At the HSE06 level, Ga_Zn in tetragonal ZnCu3Ni4 (space group I4/mmm, #139) (1 in 4) shows a DOS within ~0.4 eV of EF of 0.344 states/eV per atom.
According to r2SCAN+D3(BJ), a nanosheet of monoclinic ZrHfS2Se2 (space group Pm, #6) (1 layer) has a mean nearest-neighbour distance of 2.591 Å, a thickness d from the bottommost to the topmost atom of 3.030 Å, a lattice constant a of 3.720 Å and a cell parameter along the b axis of 12.87 Å.
According to MACE-MPA-0 (machine-learned potential), LaCoPbGeSi (space group Imm2) has a mean atomic volume of 21.0 Å³/atom.
At the PBEsol level, a neutral Cu-on-Si antisite in Cu2SiSe4 (space group I-42m) (35-atom cell, from the pure elements) shows a formation energy E_f of 1.86 eV.
At the HSE06 level, the (1 0 0) surface of tetragonal Mg3Ge2 (space group P4_32_12, #96) (5.3 Å film) (remark: doubtful: it includes the strain energy of another functional's geometry) shows a surface energy of 0.70 J/m2.
At the HSE06 level, CaPb3O2Po2 (space group Imma) shows a heat of formation of -0.93 eV atom⁻¹.
At the vdW-DF3-opt1 level, neutral V_Se (3-fold site) in monoclinic Zr5P2Se4 (space group C2/m, #12) (33-atom cell) shows a DOS within ~0.4 eV of EF of 0.425 states/eV per atom.
At the r2SCAN+SOC level, Ba_Zr in 1T-zirconium ditelluride (1 in 9) shows a DOS within ~0.4 eV of EF of 0.300 states/eV per atom.